Simulation summary

Task: estimate the EAM (force field) result for the W-Ni compound W6Ni7 (No. 166).
Answer: elastic stiffness coefficient c44 70.92 GPa, ν_VRH 0.314, longitudinal wave speed c_L in a polycrystal 4.790 km/s, transverse acoustic velocity v_T in polycrystalline form 2.495 km/s and elastic Debye temperature θ_D 350.5 K

Task: estimate the DFT-PBEsol result for a (010)-oriented film of Pd-Ag compound Pd5Ag (about 12 Å thick, with Au for the outermost Pd).
Answer: nearest-neighbor distance averaged over all atoms 2.749 Å, vertical distance between the top and bottom atoms 10.05 Å and nearest-neighbor distance between a substituted site and the rest of the film 2.826 Å

Task: estimate the r2SCAN+D3(BJ)-ATM result for neutral V_Zn (site 2 of 4) in Mg-Zn-Sn compound Mg3Zn8Sn (No. 156) (36-atom cell, from the pure elements).
Answer: energy of formation 0.29 eV

Q: What does GAM give for neutral V_Mg (14-fold site) in Mg-Pd-Au compound Mg4Pd3Au (No. 166) (32-atom cell, from the pure elements) (remark: doubtful: it includes the strain energy of another functional's geometry)?
A: The energy of formation is 2.11 eV.

Task: estimate the DFT (r2SCAN) result for Hf_Ti in Ti-Ni-Cu compound TiNi4Cu (No. 216) (1 in 4).
Answer: substitution energy -0.64 eV

Task: estimate the r2SCAN+D3(BJ)-ATM result for Bi_Si in Ca3SiO (No. 74) (1 in 8) (remark: doubtful).
Answer: substitution energy -0.83 eV

Q: What does DSH give for zinc metasilicate (ZnSiO3) (No. 72)?
A: The calculated largest E_g near the Fermi energy is 8.074 eV and the calculated gap between the highest occupied and lowest unoccupied levels is 8.074 eV.

Task: estimate the HSE06+D3(BJ) result for Sn3HfS7Se (No. 8).
Answer: calculated largest E_g near the Fermi energy 0.799 eV and calculated gap between the highest occupied and lowest unoccupied levels 0.799 eV

Task: estimate the PET-OMat-S (machine-learned potential) result for Cd_Sn (10-fold site) in In-Au-Pd-Sn compound In3Au3PdSn2 (No. 156) (1 in 8).
Answer: substitution energy -0.13 eV

Q: What does hybrid DFT (HSE06) give for neutral V_O (site 2 of 3) in strontium osmium oxide (Sr3OsO6) (No. 2) (30-atom cell)?
A: The density of states within about 0.4 eV of the Fermi energy is 0.066 states/eV per atom, the spin polarization P close to the Fermi level is 99.86 %, the M_tot per cell is 8 μ_B and the largest local spin magnetic moment μ_spin is 1.649 μ_B.

Task: estimate the DFT (r2SCAN) result for a neutral Ta vacancy in TaMn2Si (Fm-3m) (32-atom cell).
Answer: avg. 1NN radial relaxation around the defect (+ outward, − inward) -0.155 Å and maximum change in position of a host atom 0.155 Å

Task: estimate the rVV10 result for As_S (site 4 of 4) in VWS2Se2 (No. 1) (1 in 8).
Answer: substitution energy 1.98 eV

Q: What does HISS give for a (001)-oriented film of yttrium sesquioxide (Y2O3) (about 13 Å thick, with Gd for the outermost Y)?
A: The calculated band gap is 3.64 eV.

Task: estimate the DFT (LDA) result for Pb_Sb in a sheet of diantimony tritelluride (Sb2Te3) (12.5% Pb).
Answer: calculated largest E_g near the Fermi energy 0.669 eV and calculated gap between the highest occupied and lowest unoccupied levels 0.000 eV

Task: estimate the DFT-PBEsol result for neutral Ta_W (site 1 of 3) in Ta-W compound TaW5 (No. 12) (36-atom cell, Ta-rich).
Answer: energy of formation -0.41 eV

Q: What does BEEF-vdW give for Sn_Ni in hexagonal trinickel nitride (1 in 18)?
A: The density of states within about 0.4 eV of the Fermi energy is 0.586 states/eV per atom.